Computed values

crystal  system  theory  remark  result
thermal ALD of WSi2 on Si-terminated tetragonal WSi2(112) from W(CH3)6, then Si3H8  doses: 10 Pa for 2 s then 100 Pa for 10 s, with 5 s purges  a mean-field microkinetic model on rev-vdW-DF2 (worse than guessing on published processes)  this model missed its lab check; growth from the precursor alone may be false; the model has no sink for the precursor's carbon, so any that stays limits growth; saturation is unsure, as dense layers rebuild the surface; no growth of WSi2, with solid SiC favoured; that may be false, as this functional puts deposition too far uphill  net Si growth per cycle (100 °C) 0.00 atoms/nm²; net W growth per cycle (100 °C) 0.00 atoms/nm²
thermal ALD of TiSi2 on Si-terminated C54-TiSi2(111) from Ti(N(CH3)2)2Cl2, then SiH3N(CH3)2  doses: 10 Pa for 2 s then 100 Pa for 10 s, with 5 s purges  a mean-field microkinetic model on r²SCAN+rVV10//rev-vdW-DF2 (worse than guessing on published processes)  this model missed its lab check; growth from the precursor alone may be false; the model has no sink for the precursor's carbon, so any that stays limits growth; saturation is unsure, as dense layers rebuild the surface; no growth of TiSi2, with solid SiC favoured; that may be false, as this functional puts deposition too far uphill  net Si growth per cycle (100 °C) 0.00 atoms/nm²; net Ti growth per cycle (100 °C) 0.00 atoms/nm²; net Si growth per cycle (200 °C) 0.00 atoms/nm²; net Ti growth per cycle (200 °C) 0.00 atoms/nm²
thermal ALD process for TaSi2 with TaCl5 as the first precursor and SiH3CH3 as the second reactant on Si-terminated TaSi2(10-12)  doses: 10 Pa for 2 s then 100 Pa for 10 s, with 5 s purges  a mean-field microkinetic model on optB88-vdW//rev-vdW-DF2 (worse than guessing on published processes)  this model missed its lab check; some by-products' volatility is assumed; saturation is unsure, as dense layers rebuild the surface; no growth of TaSi2, with solid C favoured; that may be false, as this functional puts deposition too far uphill  net Si growth per cycle (300 °C) 0.19 atoms/nm²; net Ta growth per cycle (300 °C) 0.097 atoms/nm²